DFT results

| compound | system | method | remark | areal density of contacts from the film's Al to the electrode's Al [per nm²] | shortest length of contacts from the film's Al to the electrode's Al [Å] | mean length of contacts from the film's Al to the electrode's Al [Å] | areal density of contacts from the film's Sc to the electrode's Al [per nm²] | shortest length of contacts from the film's Sc to the electrode's Al [Å] | mean length of contacts from the film's Sc to the electrode's Al [Å] |
|---|---|---|---|---|---|---|---|---|---|
| shorted MIM capacitor with a wurtzite Al0.67Sc0.33N(0001) dielectric and Al(111) electrodes | 16 cation planes thick, ordered alloy with zigzag chains of the rarer cation, fcc Al strained to fit the film, abrupt single-domain model, at the interface that the polarization points toward | r2SCAN+rVV10 | not checked against measurements; an electrode reconstructed | 3.6 | 2.73 | 2.73 | 10.9 | 3.05 | 3.13 |